reaction NbI5(g) + 2 SiCl4(g) + 13/2 H2(g) → NbSi2(s) + 8 HCl(g) + 5 HI(g); r2SCAN+rVV10//rev-vdW-DF2 (remark: this method missed its lab check, putting depositions too far uphill); electronic reaction energy: 8.13 eV; reaction free energy with each gas at 1 bar (200 °C): 5.30 eV; reaction free energy with each gas at 1 bar (300 °C): 4.74 eV; reaction free energy with each gas at 1 bar (400 °C): 4.18 eV
the reaction Ta(CH3)3Cl2(g) + 3 Al(CH3)3(g) → Al3Ta(s) + 5 C2H6(g) + 2 CH3Cl(g); r2SCAN+rVV10//rev-vdW-DF2 (remark: this method missed its lab check, putting depositions too far uphill); electronic reaction energy: -2.89 eV; reaction free energy with each gas at 1 bar (200 °C): -2.97 eV; reaction free energy with each gas at 1 bar (300 °C): -3.06 eV; reaction free energy with each gas at 1 bar (400 °C): -3.14 eV